First-principles data

| formula | case | theory | remark | result |
|---|---|---|---|---|
| SiO2 (amorphous, 4.1 surface F per nm²) | reaction SiMe3(NMe2) → SiMe3* + NMe2* (opening one of the surface's Si-O bonds; SiMe3(NMe2) = (dimethylamino)trimethylsilane), 1.45 nm² cell, gas at 10 Pa | transition-state theory on r2SCAN+rVV10 | this method missed its lab check on sticking probabilities; an unconfirmed saddle; one patch of a glass that a learned potential made; the slab has a lower form; with estimated vibrations | log10 of the net rate per site in s⁻¹, ignoring competing reactions (150 °C) -9.1; log10 of the net rate per site in s⁻¹, ignoring competing reactions (250 °C) -8.0; log10 of the net rate per site in s⁻¹, ignoring competing reactions (350 °C) -7.2; log10 of the net rate per site in s⁻¹, ignoring competing reactions (450 °C) -7.1 |
| NH2/NH-terminated amorphous Si3N4 (4.3 NH2/nm², 4.3 NH/nm²) | reaction N-H* + RuCpEt(CO)2 → N-Ru(C5H5)(CO)2* + C2H6 (RuCpEt(CO)2 = dicarbonyl(cyclopentadienyl)(ethyl)ruthenium), 1.16 nm² cell, gas at 10 Pa | transition-state theory on r2SCAN+rVV10 | this method missed its lab check on sticking probabilities; its edge-sharing tetrahedra may be unusually reactive; one patch of a glass that a learned potential made; the slab has a lower form; with estimated vibrations | log10 of the net rate per site in s⁻¹, ignoring competing reactions (150 °C) -19.8; log10 of the net rate per site in s⁻¹, ignoring competing reactions (250 °C) -16.5; log10 of the net rate per site in s⁻¹, ignoring competing reactions (350 °C) -14.3; log10 of the net rate per site in s⁻¹, ignoring competing reactions (450 °C) -12.6 |
| bare tungsten(110) | reaction ethanedithiol → S* + C2H4* + S* + H* + H* (in which further bonds part too; ethanedithiol = 1,2-ethanedithiol), 1.13 nm² cell, gas at 10 Pa | transition-state theory on optB88-vdW//r2SCAN+rVV10 | r2SCAN+rVV10 missed its lab check on sticking probabilities; other bonds change too; the saddle covers only part of the step; the saddle may be that of another motion; with estimated vibrations | log10 of the net rate per site in s⁻¹, ignoring competing reactions (150 °C) 4.4; log10 of the net rate per site in s⁻¹, ignoring competing reactions (250 °C) 4.4; log10 of the net rate per site in s⁻¹, ignoring competing reactions (350 °C) 4.3; log10 of the net rate per site in s⁻¹, ignoring competing reactions (450 °C) 4.3 |
| bare molybdenum(110) | reaction Mo(CO)6 → Mo(CO)5* + CO* at a full inhibitor layer of butylamine (bound by BuNH2 → C4H10N* + ½ H2; 5.9 per nm²), 1.54 nm² cell, gas at 10 Pa | transition-state theory on r2SCAN+rVV10 | not checked against measurements; from a constrained structure, not a true saddle; the final products' energy is unknown; the inhibitors move aside, over an unknown barrier; the top may be a constrained point on the way into the layer; with estimated vibrations | log10 of the net rate per site in s⁻¹, ignoring competing reactions (150 °C) -34.1; log10 of the net rate per site in s⁻¹, ignoring competing reactions (250 °C) -28.2; log10 of the net rate per site in s⁻¹, ignoring competing reactions (350 °C) -24.2 |
| amorphous Al2O3 with 7.2 OH per nm² | reaction OH* + benzotriazole → C6H4N3* + H2O, 1.11 nm² cell, gas at 10 Pa | transition-state theory on rev-vdW-DF2//r2SCAN+rVV10 | this method missed its lab check on sticking probabilities; a higher saddle may lie on the way; includes a surface proton's move; one patch of a glass that a learned potential made; other bonds change too; the slab has a lower form | log10 of the net rate per site in s⁻¹, ignoring competing reactions (150 °C) 0.5; log10 of the net rate per site in s⁻¹, ignoring competing reactions (250 °C) 2.1; log10 of the net rate per site in s⁻¹, ignoring competing reactions (350 °C) 2.1; log10 of the net rate per site in s⁻¹, ignoring competing reactions (450 °C) 2.1 |
| bare ruthenium(0001) | reaction BuNH2 → C4H10N* + H* (by N-H scission; BuNH2 = butylamine), 1.01 nm² cell, gas at 10 Pa | transition-state theory on optB88-vdW//r2SCAN+rVV10 | r2SCAN+rVV10 missed its lab check on sticking probabilities; assumes that the H is carried off; with estimated vibrations | log10 of the net rate per site in s⁻¹, ignoring competing reactions (150 °C) -0.5; log10 of the net rate per site in s⁻¹, ignoring competing reactions (250 °C) 2.0; log10 of the net rate per site in s⁻¹, ignoring competing reactions (350 °C) 2.8; log10 of the net rate per site in s⁻¹, ignoring competing reactions (450 °C) 2.3 |
| bare Cu(111) | reaction CoCp2 → Co(C5H5)* + C5H5* (CoCp2 = bis(cyclopentadienyl)cobalt) at a full inhibitor layer of butanethiol (bound by BuSH → C4H9S* + ½ H2; 6.1 per nm²), 1.48 nm² cell, gas at 10 Pa | transition-state theory on r2SCAN+rVV10 | not checked against measurements; a surface atom is drawn up, over an unknown barrier; from a constrained structure, not a true saddle; the final products' energy is unknown; with estimated vibrations | log10 of the net rate per site in s⁻¹, ignoring competing reactions (150 °C) -37.0; log10 of the net rate per site in s⁻¹, ignoring competing reactions (250 °C) -29.9; log10 of the net rate per site in s⁻¹, ignoring competing reactions (350 °C) -25.0 |
| amorphous Ta2O5 with 4.7 OH per 100 Å² of surface | reaction Mo(PhEt)2 → Mo(PhEt)* + PhEt (Mo(PhEt)2 = bis(ethylbenzene)molybdenum), 1.27 nm² cell, gas at 10 Pa | transition-state theory on optB88-vdW//r2SCAN+rVV10 | r2SCAN+rVV10 missed its lab check on sticking probabilities; a lower path may exist; crowded by its periodic images; from a constrained structure, not a true saddle; one patch of a glass that a learned potential made; the slab has a lower form; with estimated vibrations | log10 of the net rate per site in s⁻¹, ignoring competing reactions (150 °C) -15.7; log10 of the net rate per site in s⁻¹, ignoring competing reactions (250 °C) -10.8; log10 of the net rate per site in s⁻¹, ignoring competing reactions (350 °C) -9.3; log10 of the net rate per site in s⁻¹, ignoring competing reactions (450 °C) -8.3 |